Relaxed structures from a DFT study of As on Ga's site at the As core of the perfect 60° dislocation in GaAs (F-43m)

They can include metastable forms and reference structures, such as a clean host or a free molecule. Learned potentials proposed many of the starting structures, and made any amorphous part.

The defect in the dipole's cell (As289Ga287, charge -2), relaxed in r2SCAN:
576
Lattice="18.9511 -19.7375 -0.8986 22.6495 19.7375 0.508 0 0 16.0337" pbc="T T T"
As 24.815 -0.427 -0.231
As 23.017 -3.708 0.015
Ga 18.336 -2.895 0.016
Ga 25.322 -2.864 0.008
Ga 23.182 -6.169 0.143
As 20.644 -16.861 0.205
Ga 23.017 -16.022 0.2
As 23.186 -13.556 0.23
Ga 25.548 -12.757 0.244
As 25.604 -10.269 0.225
Ga 20.927 -9.455 0.224
As 20.876 -6.996 0.172
As 27.957 -6.91 0.201
Ga 16.279 -6.225 0.245
As 16.116 -3.797 0.167
As 30.346 -3.428 0.175
Ga 16.12 -16.038 0.265
As 16.274 -13.584 0.327
Ga 18.578 -12.748 0.265
As 18.625 -10.294 0.273
Ga 27.949 -9.423 0.263
Ga 30.301 -5.975 0.277
Ga 14.065 -9.491 0.392
As 14.014 -7.07 0.405
As 11.274 -0.517 0.369
As 11.781 -10.295 0.517
Ga 11.729 -2.951 0.458
Ga 32.883 -2.733 0.494
Ga 9.497 -6.324 0.634
As 7.184 -7.024 0.731
As 40.443 -0.436 0.658
As 33.525 -0.314 0.716
Ga 35.928 0.439 0.672
As 9.534 -3.928 0.763
As 36.464 2.866 0.833
Ga 5.191 -2.853 0.873
Ga 1.208 0.441 1.045
Ga 32.126 3.962 1.009
Ga 34.436 7.035 0.963
As 5.755 -0.439 1.055
Ga 8.186 0.339 1.051
As 8.804 2.76 1.119
As 32.123 6.354 1.065
As 29.888 3.115 1.168
Ga 11.323 3.467 1.217
As 11.303 6.018 1.23
Ga 29.821 10.3 1.17
Ga 13.64 6.933 1.321
Ga 27.558 7.089 1.254
As 13.653 9.452 1.27
As 27.527 9.512 1.267
Ga 15.999 10.274 1.346
Ga 25.336 13.593 1.344
As 16.196 2.783 1.427
Ga 25.442 3.744 1.409
As 18.384 6.129 1.4
As 25.309 6.193 1.354
Ga 20.692 6.968 1.402
As 20.663 9.434 1.376
Ga 22.968 10.278 1.353
As 23.032 12.736 1.382
As 16.066 12.761 1.352
Ga 18.426 13.558 1.397
As 25.521 16.044 1.419
As 23.203 2.861 1.502
Ga 18.505 3.653 1.475
As 18.632 16.021 1.456
Ga 21.003 16.865 1.468
As 14.55 -0.816 1.69
Ga 16.662 0.324 1.703
Ga 23.611 0.42 1.731
As 21.356 -0.444 1.753
As 28.269 -0.352 1.773
As 19.526 -3.725 2.043
Ga 21.799 -2.882 1.993
Ga 30.281 0.882 2.02
As 26.606 -3.648 2.053
Ga 28.956 -2.756 2.115
Ga 19.533 -16.027 2.218
Ga 22.035 -12.734 2.236
As 22.091 -10.269 2.229
Ga 24.42 -9.448 2.22
As 24.388 -6.974 2.161
Ga 19.702 -6.179 2.172
Ga 26.715 -6.125 2.181
As 17.2 -16.884 2.255
As 19.707 -13.569 2.262
Ga 15.174 -12.738 2.347
As 29.115 -10.306 2.283
Ga 17.485 -9.478 2.286
As 17.429 -7.037 2.254
As 31.478 -6.88 2.309
Ga 15.049 -3.088 2.268
As 15.196 -10.304 2.381
Ga 12.866 -6.289 2.428
As 12.793 -3.884 2.431
Ga 10.631 -9.529 2.543
Ga 33.856 -6.116 2.452
As 34.027 -3.637 2.503
As 10.608 -7.131 2.608
Ga 36.459 -2.863 2.567
As 36.991 -0.434 2.667
Ga 39.363 0.417 2.671
Ga 6.079 -6.201 2.759
Ga 8.473 -3.084 2.802
Ga 32.57 0.715 2.76
As 6.172 -3.771 2.858
Ga 35.453 3.778 2.858
As 35.533 6.203 2.945
As 2.298 -0.414 3.035
As 33.162 3.077 2.98
As 9.082 -0.724 3.091
Ga 4.681 0.437 3.06
As 5.202 2.868 3.096
Ga 7.642 3.629 3.125
Ga 30.985 7.112 3.093
As 12.669 2.659 3.242
Ga 28.757 3.908 3.185
As 7.756 6.12 3.15
As 28.705 6.318 3.242
Ga 10.135 6.905 3.217
As 30.958 9.515 3.151
As 14.868 6.11 3.342
As 24.11 9.456 3.349
Ga 12.486 10.332 3.256
Ga 26.391 10.311 3.285
As 26.43 12.747 3.332
Ga 13.196 0.17 3.429
As 26.591 2.915 3.418
Ga 14.972 3.618 3.396
As 21.872 6.155 3.41
Ga 17.195 6.957 3.391
Ga 24.152 7.005 3.361
As 17.177 9.436 3.357
Ga 19.505 10.26 3.38
As 19.575 12.726 3.397
Ga 21.904 13.565 3.395
Ga 24.446 16.892 3.438
As 19.745 2.844 3.508
Ga 22.021 3.697 3.487
As 22.11 16.023 3.459
As 17.915 -0.466 3.746
Ga 20.164 0.401 3.727
Ga 27.041 0.497 3.727
As 24.813 -0.427 3.777
As 23.019 -3.707 4.025
Ga 18.368 -2.893 4.043
Ga 25.323 -2.862 4.016
As 20.645 -16.861 4.212
Ga 23.019 -16.025 4.206
As 23.185 -13.559 4.237
Ga 25.547 -12.759 4.249
As 25.603 -10.27 4.232
Ga 20.925 -9.455 4.233
As 20.876 -6.995 4.183
As 27.956 -6.911 4.207
Ga 23.182 -6.168 4.152
As 16.179 -3.86 4.248
As 30.345 -3.429 4.183
Ga 16.118 -16.038 4.272
As 16.273 -13.585 4.336
Ga 18.576 -12.748 4.276
As 18.624 -10.295 4.287
Ga 27.949 -9.426 4.267
Ga 16.3 -6.278 4.295
Ga 30.301 -5.976 4.284
Ga 14.065 -9.495 4.404
As 14.017 -7.076 4.415
Ga 11.665 -3.043 4.436
As 11.169 -0.664 4.401
As 11.779 -10.296 4.525
Ga 32.882 -2.733 4.502
Ga 9.475 -6.372 4.64
As 7.162 -7.049 4.74
As 40.447 -0.437 4.663
As 33.525 -0.315 4.725
Ga 35.927 0.439 4.681
As 9.48 -3.989 4.761
As 36.462 2.866 4.841
Ga 5.179 -2.853 4.886
Ga 1.215 0.439 5.046
Ga 32.125 3.962 5.017
Ga 34.435 7.034 4.972
As 5.73 -0.439 5.072
Ga 8.152 0.342 5.066
As 8.822 2.75 5.125
As 32.121 6.354 5.073
As 29.887 3.115 5.176
Ga 11.367 3.432 5.22
As 11.314 5.994 5.229
Ga 29.81 10.28 5.179
Ga 13.645 6.923 5.322
Ga 27.553 7.08 5.262
As 13.656 9.445 5.276
As 27.517 9.5 5.275
Ga 25.439 3.741 5.416
As 18.397 6.145 5.41
As 25.305 6.188 5.362
Ga 20.703 6.978 5.41
As 20.667 9.441 5.384
Ga 16 10.271 5.353
Ga 22.971 10.281 5.362
As 23.031 12.738 5.39
As 16.067 12.759 5.359
Ga 18.426 13.557 5.403
Ga 25.333 13.592 5.353
As 25.513 16.043 5.429
As 16.243 2.824 5.454
As 23.2 2.86 5.508
Ga 18.544 3.677 5.491
As 18.633 16.02 5.463
Ga 21.005 16.865 5.473
As 14.459 -0.567 5.59
Ga 16.68 0.378 5.689
Ga 23.617 0.421 5.745
As 21.366 -0.445 5.771
As 28.268 -0.351 5.782
Ga 21.812 -2.883 6.011
Ga 30.281 0.882 6.029
As 19.542 -3.724 6.067
As 26.605 -3.644 6.061
Ga 14.944 -2.944 6.149
Ga 28.956 -2.756 6.123
Ga 19.53 -16.027 6.224
Ga 22.033 -12.733 6.242
As 22.09 -10.268 6.237
Ga 24.418 -9.445 6.226
As 24.388 -6.972 6.169
Ga 19.708 -6.179 6.187
Ga 26.714 -6.12 6.184
As 17.198 -16.884 6.263
As 19.706 -13.569 6.271
As 29.116 -10.31 6.283
Ga 17.491 -9.493 6.312
As 17.443 -7.057 6.295
As 31.479 -6.88 6.315
Ga 15.174 -12.74 6.357
As 15.198 -10.307 6.393
Ga 12.876 -6.279 6.436
As 12.756 -3.868 6.429
Ga 33.858 -6.116 6.459
As 34.029 -3.637 6.51
Ga 10.635 -9.526 6.553
As 10.615 -7.128 6.615
Ga 36.462 -2.863 6.575
As 36.993 -0.434 6.674
Ga 39.366 0.416 6.676
Ga 6.075 -6.204 6.768
Ga 8.472 -3.091 6.805
Ga 32.569 0.715 6.769
As 6.168 -3.773 6.866
Ga 35.453 3.778 6.867
As 2.286 -0.415 7.047
As 33.162 3.077 6.989
As 35.532 6.203 6.954
As 9.065 -0.723 7.096
Ga 4.66 0.439 7.073
As 5.203 2.866 7.102
Ga 7.648 3.627 7.126
Ga 30.986 7.113 7.103
Ga 28.757 3.908 7.194
As 7.756 6.118 7.154
Ga 10.137 6.898 7.211
As 30.961 9.516 7.16
As 12.664 2.705 7.281
As 28.706 6.318 7.25
Ga 12.487 10.33 7.259
Ga 26.39 10.31 7.295
As 26.427 12.746 7.342
As 26.59 2.916 7.427
Ga 14.981 3.636 7.414
As 14.872 6.122 7.352
As 21.876 6.158 7.42
Ga 17.2 6.964 7.4
Ga 24.155 7.006 7.371
As 17.178 9.441 7.366
As 24.11 9.457 7.359
Ga 19.507 10.263 7.388
As 19.575 12.728 7.405
Ga 21.903 13.565 7.404
Ga 24.439 16.891 7.448
Ga 13.155 0.238 7.456
As 19.757 2.855 7.525
Ga 22.032 3.701 7.5
As 22.106 16.023 7.468
As 17.895 -0.449 7.747
Ga 20.155 0.409 7.731
Ga 27.044 0.498 7.739
As 24.816 -0.427 7.791
As 23.024 -3.707 8.042
Ga 18.343 -2.88 8.039
Ga 25.328 -2.863 8.029
As 20.641 -16.862 8.217
Ga 23.012 -16.022 8.206
As 23.184 -13.556 8.241
Ga 25.544 -12.753 8.249
As 25.603 -10.265 8.234
Ga 20.928 -9.456 8.245
As 20.88 -6.995 8.197
As 27.956 -6.902 8.208
Ga 23.185 -6.169 8.164
As 16.108 -3.755 8.169
As 30.347 -3.426 8.191
Ga 16.119 -16.039 8.283
As 16.273 -13.585 8.347
Ga 18.579 -12.753 8.291
As 18.629 -10.302 8.308
Ga 27.945 -9.411 8.261
Ga 16.27 -6.199 8.276
Ga 30.303 -5.973 8.289
Ga 14.068 -9.49 8.412
As 14.015 -7.068 8.423
Ga 11.652 -3.022 8.446
As 11.147 -0.647 8.412
As 11.783 -10.294 8.534
Ga 32.885 -2.733 8.509
Ga 9.476 -6.369 8.645
As 7.163 -7.048 8.748
As 40.443 -0.437 8.673
As 33.527 -0.314 8.733
Ga 35.93 0.439 8.689
As 9.476 -3.986 8.77
Ga 5.174 -2.854 8.894
As 36.463 2.866 8.851
Ga 32.126 3.963 9.026
Ga 34.437 7.036 8.981
As 5.716 -0.438 9.082
Ga 8.135 0.34 9.071
Ga 1.208 0.439 9.057
As 8.81 2.754 9.134
As 32.123 6.355 9.083
As 29.888 3.116 9.185
Ga 11.343 3.472 9.236
As 11.304 6.022 9.239
Ga 29.811 10.281 9.187
Ga 13.643 6.933 9.331
Ga 27.554 7.081 9.271
As 13.655 9.453 9.284
As 27.518 9.501 9.284
Ga 25.441 3.741 9.427
As 18.399 6.151 9.42
As 25.306 6.189 9.372
Ga 20.705 6.981 9.42
As 20.667 9.443 9.393
Ga 16.001 10.275 9.361
Ga 22.971 10.282 9.371
As 23.029 12.738 9.399
As 16.068 12.762 9.368
Ga 18.427 13.559 9.413
Ga 25.332 13.592 9.362
As 25.509 16.042 9.438
As 16.241 2.838 9.47
As 23.202 2.861 9.521
Ga 18.546 3.685 9.504
As 18.633 16.021 9.472
Ga 21.005 16.865 9.485
As 14.439 -0.535 9.608
Ga 16.67 0.394 9.7
As 21.353 -0.44 9.777
As 28.272 -0.351 9.792
Ga 23.611 0.421 9.753
Ga 21.797 -2.879 10.014
Ga 30.283 0.884 10.038
As 19.52 -3.717 10.065
As 26.61 -3.648 10.072
Ga 28.959 -2.756 10.133
Ga 19.535 -16.032 10.235
As 22.095 -10.271 10.247
Ga 24.424 -9.448 10.235
As 24.393 -6.974 10.179
Ga 19.699 -6.172 10.192
Ga 26.719 -6.125 10.196
Ga 14.939 -2.918 10.152
As 17.201 -16.886 10.272
As 19.712 -13.576 10.282
Ga 22.038 -12.736 10.251
As 29.107 -10.273 10.281
Ga 17.48 -9.46 10.31
As 17.419 -7.01 10.28
As 31.479 -6.872 10.323
Ga 15.175 -12.734 10.367
As 15.196 -10.298 10.404
Ga 12.874 -6.272 10.444
As 12.76 -3.86 10.426
Ga 33.859 -6.113 10.468
As 34.029 -3.634 10.519
Ga 10.637 -9.523 10.562
As 10.616 -7.124 10.622
Ga 36.461 -2.862 10.584
As 36.993 -0.433 10.683
Ga 39.365 0.416 10.687
Ga 6.075 -6.206 10.776
Ga 8.46 -3.095 10.814
Ga 32.572 0.716 10.777
As 6.16 -3.775 10.875
Ga 35.454 3.78 10.877
As 33.163 3.079 10.997
As 35.534 6.207 10.964
As 9.036 -0.726 11.107
As 2.282 -0.414 11.058
Ga 4.654 0.442 11.081
As 5.187 2.872 11.105
Ga 7.617 3.643 11.118
Ga 30.988 7.115 11.112
Ga 28.759 3.91 11.204
As 7.748 6.133 11.154
Ga 10.116 6.955 11.2
As 30.962 9.518 11.169
As 12.63 2.757 11.288
As 28.707 6.32 11.26
Ga 12.486 10.343 11.264
Ga 26.39 10.31 11.303
Ga 13.082 0.295 11.432
As 26.592 2.916 11.436
Ga 14.97 3.644 11.427
As 14.869 6.13 11.362
As 21.875 6.158 11.43
Ga 17.199 6.968 11.411
Ga 24.155 7.006 11.38
As 17.178 9.444 11.375
As 24.11 9.456 11.367
Ga 19.507 10.264 11.398
As 19.576 12.729 11.415
As 26.426 12.745 11.35
Ga 21.904 13.566 11.414
As 19.752 2.857 11.537
Ga 22.029 3.701 11.511
As 22.109 16.023 11.479
Ga 24.443 16.891 11.461
Ga 20.146 0.411 11.742
Ga 27.043 0.497 11.746
As 17.881 -0.446 11.755
As 24.815 -0.427 11.796
As 23.018 -3.708 12.042
Ga 18.335 -2.879 12.048
Ga 25.324 -2.864 12.034
As 20.644 -16.864 12.231
Ga 23.016 -16.023 12.222
As 25.605 -10.268 12.248
Ga 20.929 -9.455 12.249
As 20.878 -6.995 12.197
As 27.958 -6.907 12.225
Ga 23.184 -6.17 12.169
As 16.092 -3.73 12.188
As 30.347 -3.427 12.201
Ga 16.121 -16.039 12.29
As 23.187 -13.558 12.254
Ga 25.548 -12.756 12.263
Ga 18.579 -12.748 12.291
As 18.626 -10.294 12.299
Ga 27.948 -9.42 12.284
Ga 16.265 -6.18 12.286
Ga 30.303 -5.973 12.301
As 16.275 -13.585 12.353
Ga 14.066 -9.478 12.424
As 14.011 -7.052 12.437
Ga 11.657 -3.016 12.437
As 11.116 -0.65 12.408
As 11.782 -10.287 12.545
Ga 32.884 -2.732 12.519
Ga 9.479 -6.368 12.654
As 40.444 -0.437 12.684
As 33.527 -0.314 12.742
Ga 35.929 0.44 12.697
As 7.166 -7.045 12.756
As 9.485 -3.984 12.771
Ga 5.186 -2.851 12.91
As 36.465 2.866 12.858
Ga 32.127 3.965 13.035
Ga 34.437 7.041 12.99
As 5.712 -0.431 13.093
Ga 1.209 0.439 13.071
Ga 8.124 0.355 13.079
As 8.77 2.777 13.122
As 32.124 6.358 13.092
As 29.889 3.118 13.194
Ga 11.24 3.583 13.178
As 11.278 6.096 13.214
Ga 29.812 10.284 13.195
Ga 13.638 6.951 13.334
Ga 27.554 7.083 13.28
As 13.653 9.465 13.291
As 27.519 9.503 13.292
Ga 25.441 3.742 13.436
As 18.393 6.147 13.429
As 25.307 6.19 13.381
Ga 20.701 6.978 13.429
As 20.667 9.441 13.403
Ga 16.001 10.279 13.37
Ga 22.971 10.281 13.38
As 23.032 12.739 13.409
As 16.067 12.764 13.377
Ga 18.427 13.559 13.422
Ga 25.336 13.593 13.372
As 16.222 2.829 13.482
As 23.202 2.86 13.529
Ga 18.532 3.679 13.516
As 18.633 16.022 13.481
As 25.518 16.044 13.452
Ga 21.004 16.865 13.494
As 14.391 -0.544 13.588
Ga 16.646 0.378 13.713
As 21.356 -0.444 13.779
As 28.271 -0.351 13.799
Ga 23.611 0.42 13.758
Ga 21.797 -2.883 14.018
Ga 30.282 0.884 14.045
As 19.523 -3.723 14.066
As 26.607 -3.647 14.079
Ga 28.957 -2.755 14.141
Ga 19.534 -16.027 14.244
Ga 24.422 -9.448 14.245
As 24.39 -6.974 14.187
Ga 19.702 -6.177 14.195
Ga 26.716 -6.124 14.206
Ga 14.928 -2.928 14.208
As 17.201 -16.885 14.28
As 19.709 -13.569 14.287
Ga 22.037 -12.734 14.261
As 22.093 -10.27 14.254
As 29.113 -10.297 14.308
Ga 17.485 -9.473 14.308
As 17.427 -7.03 14.27
As 31.479 -6.876 14.334
Ga 15.176 -12.737 14.372
As 15.198 -10.303 14.406
As 12.739 -3.838 14.445
Ga 12.87 -6.258 14.462
Ga 33.858 -6.114 14.478
As 34.028 -3.635 14.528
Ga 10.637 -9.517 14.574
As 10.614 -7.115 14.636
Ga 36.46 -2.862 14.593
As 36.992 -0.433 14.692
Ga 39.364 0.417 14.697
Ga 6.091 -6.187 14.785
Ga 8.521 -3.057 14.822
Ga 32.571 0.715 14.785
As 6.208 -3.751 14.883
Ga 35.455 3.779 14.884
As 33.164 3.078 15.005
As 35.534 6.204 14.97
As 9.145 -0.674 15.088
As 2.286 -0.415 15.071
Ga 4.66 0.442 15.1
As 5.195 2.87 15.123
Ga 7.631 3.638 15.147
Ga 30.988 7.118 15.121
As 12.514 2.855 15.165
Ga 28.759 3.912 15.212
As 7.752 6.126 15.174
Ga 10.127 6.918 15.24
As 30.964 9.522 15.177
As 28.708 6.322 15.268
Ga 12.486 10.336 15.281
Ga 26.396 10.317 15.312
As 26.593 2.917 15.444
Ga 14.915 3.647 15.414
As 14.856 6.134 15.365
As 21.874 6.157 15.437
Ga 17.191 6.963 15.418
Ga 24.154 7.008 15.389
As 17.175 9.441 15.383
As 24.114 9.46 15.376
Ga 19.504 10.262 15.406
As 19.575 12.727 15.423
As 26.44 12.756 15.359
Ga 21.903 13.565 15.422
As 19.75 2.848 15.54
Ga 22.026 3.698 15.517
As 22.107 16.023 15.487
Ga 24.441 16.891 15.469
As 13.379 0.487 15.617
Ga 20.145 0.401 15.74
As 17.887 -0.461 15.758
Ga 27.043 0.498 15.753
